Computed values

1. monoclinic hafnium oxide, niobium at the hafnium position paired with scandium at the hafnium position, charge +1, spin 1/2, about C1 symmetry, nucleus: Hf with 7 O at 2.05 to 2.23 Å, 2.23 Å from the atom with the most spin: PBEsol on HSE06 geometries (remark: the isotropic part lacks core polarization) isotropic ¹⁷⁷Hf hyperfine coupling a -11.6 MHz, axial ¹⁷⁷Hf hyperfine coupling b (A∥ = a + 2b) -0.29 MHz
2. hafnium silicate (HfSiO$_4$) in I4$_1$/amd, No. 141, vanadium at the hafnium position, charge -1, spin 1, about Cs symmetry, nucleus: Hf with 8 O at 2.10 to 2.29 Å, 3.52 Å from the atom with the most spin: HSE06 (remark: hardly checked against measurements for such a metal; the isotropic part lacks core polarization) isotropic ¹⁷⁷Hf hyperfine coupling a 2.97 MHz, axial ¹⁷⁷Hf hyperfine coupling b (A∥ = a + 2b) 0.20 MHz
3. HZO (HfZrO$_4$) in Pc, No. 7, fluorine at the oxygen position paired with lanthanum at the zirconium position, polar orthorhombic phase, Hf and Zr in alternate (001) planes, charge -1, spin 1/2, on the O site with 1 Hf and 2 Zr at a mean 2.11 Å, about C1 symmetry, nucleus: Hf with 7 O at 2.04 to 2.25 Å, 3.48 Å from the atom with the most spin: r2SCAN on HSE06 geometries (remark: hardly checked against measurements for such a metal; this charge is never the stable one; the isotropic part lacks core polarization) isotropic ¹⁷⁷Hf hyperfine coupling a 9.07 MHz, axial ¹⁷⁷Hf hyperfine coupling b (A∥ = a + 2b) -0.36 MHz
4. α-alumina, hafnium at the aluminum position paired with the aluminum vacancy, charge +1, spin 3/2, about C1 symmetry, nucleus: Hf with 6 O at 1.92 to 2.25 Å, part of the defect, 4.34 Å from the atom with the most spin: r2SCAN on HSE06 geometries (remark: the ground state is unsure; the isotropic part lacks core polarization) isotropic ¹⁷⁷Hf hyperfine coupling a -0.64 MHz, axial ¹⁷⁷Hf hyperfine coupling b (A∥ = a + 2b) 0.16 MHz